First-principles data

[r2SCAN] Ni6WNb (space group Pmm2, #25): D(E_F) with spin-orbit interaction = 0.56 per eV per atom, cohesive energy E_c including the spin-orbit interaction = 5.34 eV per atom
[r2SCAN] BiP2O7 (space group P21): D(E_F) with spin-orbit interaction = 0.27 per eV per atom